Simulation summary

compound, space group, system, theory, result, measured
CdCl2-type cobalt chloride, -, +0.8% axial strain in the [11-20] direction, HSE, largest spin moment on one atom 2.689 μB, "unstrained CoCl2 (rhombohedral, R-3m): ordered moment = 3.1 μB (for Co, neutron diffraction)"
rhombohedral ZnAu2PbSn2, R3m, with the lattice vectors of MgAu2PbSn2, LDA, density of states within about 0.2 eV of the Fermi level 0.382 states/eV per atom, -